Simulation summary

Crystal  Space group  Theory  Result
orthorhombic LaPdAl3  #62  DFT-r2SCAN  interband part of Im ε(ω) at a photon energy of 0.5 eV 59; interband part of Im ε(ω) at a photon energy of 0.75 eV 41; interband part of Im ε(ω) at a photon energy of 1 eV 30; interband part of Im ε(ω) at a photon energy of 1.25 eV 22; interband part of Im ε(ω) at a photon energy of 1.5 eV 24; interband part of Im ε(ω) at a photon energy of 2 eV 20
rhombohedral CaY3Ir8  #160  DFT-r2SCAN  colour parameter L* 86; color coordinate a* 0.00; yellowness (b*) 2; chroma C* 2
rhombohedral Cs4CaZn3F12  #166  DFT-r2SCAN  B/G ratio 2.17; longitudinal sound velocity vL 4.12 km s⁻¹; shear wave velocity 2.20 km s⁻¹; average acoustic velocity 2.46 km s⁻¹; Debye temperature 284 K; theoretical minimum κL 0.72 W m-1 K-1
monoclinic Na5CaTaP4  #9  DFT-r2SCAN  cohesion energy calculated with SO coupling 3.38 eV atom⁻¹
hexagonal SrIr3Al2  #191  DFT-r2SCAN  DOS(EF) 0.54 per eV per atom
tetragonal Tl2ReBr2Cl4  #139  r²SCAN+rVV10  electric field gradient Vzz at Tl 3.51 ×10²¹ V/m²; EFG asymmetry parameter η at the Tl site 0.00; electric field gradient Vzz at Re 8.97 ×10²¹ V/m²; EFG asymmetry parameter η at the Re site 0.00; magnitude of the Re quadrupole coupling constant 421 MHz; highest ν_NQR(Re) 126 MHz
tetragonal LaRh4Sn6  #121  DFT-r2SCAN  number of electrons in occupied 5d states per La atom 2.1; barycentre of the filled part of the La 5d band referenced to the Fermi energy -3.13 eV; number of electrons in occupied 4f states per La atom 0.2; barycentre of the filled part of the La 4f band referenced to the Fermi energy -2.13 eV; number of electrons in occupied 4d states per Rh atom 8.5; barycentre of the filled part of the Rh 4d band referenced to the Fermi energy -3.08 eV
orthorhombic BaLa2Ru  #59  DFT-r2SCAN  inverse volume compressibility 16.5 GPa